DFT results

r2SCAN+rVV10 gives SrIn2S4 (Cccm) a modulus of rigidity (G) of 22.0 GPa, a Young's modulus of elasticity of 55.6 GPa, a Poisson's ratio of 0.26, a density of 4.12 g/cc, a B of 37.6 GPa and an A^U of 0.65.
r2SCAN gives Ca₃Al₄Sn₂ (No. 189) a modulus of rigidity (G) of 31.6 GPa, a Young's modulus of elasticity of 79.1 GPa, a Poisson's ratio of 0.25, a density of 3.61 g/cc, a B of 52.8 GPa and an A^U of 0.13.